First-principles data

| Compound | Case | Functional | Remark | Result |
|---|---|---|---|---|
| the reaction CH3CH(CH3)OH* → CH3CH(CH2)OH* + H* on Ru(0001) precovered with 2.9 tmm per nm² | 1.02 nm² cell, tmm: trimethylenemethane | harmonic transition-state theory on optB88-vdW//rev-vdW-DF2 | the same calculation in rev-vdW-DF2 missed its lab check on clean surfaces' barriers; may be too fast, as any rise to the separated fragments isn't counted | log10(kf/s⁻¹) at 200 °C -3.9; log10(kf/s⁻¹) at 300 °C -1.4; log10(kf/s⁻¹) at 400 °C 0.4; log10 of the unblocked reaction probability per gas-surface encounter at 300 °C (no blocking by the layer) -13.3 |
| Rh(hfac)(CO)₂* → Rh(hfac)(CO)* + CO* on Rh(211) with 11.2 B atoms nm⁻² preadsorbed | 1.78 nm² cell, hfac: hexafluoroacetylacetonate | harmonic transition-state theory on optB88-vdW//rev-vdW-DF2 | the same calculation in rev-vdW-DF2 missed its lab check on clean surfaces' barriers; may be too fast, as any rise to the separated fragments isn't counted | log10(kf/s⁻¹) at 200 °C 11.9; log10(kf/s⁻¹) at 300 °C 12.1; log10(kf/s⁻¹) at 400 °C 12.3; reactive sticking coefficient at 300 °C (log10) 0.0 |
| detachment of a ligand from Ir(acac)3* to form Ir(acac)2* and acac* on the (100) facet of iridium | acac: acetylacetonate | harmonic transition-state theory on r²SCAN+rVV10//rev-vdW-DF2 | the same calculation in rev-vdW-DF2 missed its lab check on barriers; DFT didn't follow the whole path | log10(kf/s⁻¹) at 200 °C -5.0; log10(kf/s⁻¹) at 300 °C -1.9; log10(kf/s⁻¹) at 400 °C 0.3; log₁₀(k_−1/s⁻¹), reverse step, per site with θ = 1 for each reacting adsorbate, T = 300 °C -25.1; reactive sticking coefficient at 300 °C (log10) 0.0 |
| Si₂H₆* + F* → SiH₃SiH₂* + HF* on Mo(110) predosed to 7.1 F per nm² | simulation cell of 1.12 nm² in the surface plane | harmonic transition-state theory on optB88-vdW//rev-vdW-DF2 | the same calculation in rev-vdW-DF2 missed its lab check on clean surfaces' barriers; the layer rearranges into a higher form than its reference, and a lower one may exist; an adsorbate has partly split; an adsorbed state may be short-lived; it may split as it lands; the barrier may be far too high, as the path may not begin at the reactant's lowest pose | base-10 logarithm of the per-site forward rate constant in s⁻¹ at 200 °C and unit coverages -13.1; base-10 logarithm of the per-site forward rate constant in s⁻¹ at 300 °C and unit coverages -8.5; base-10 logarithm of the per-site forward rate constant in s⁻¹ at 400 °C and unit coverages -5.2 |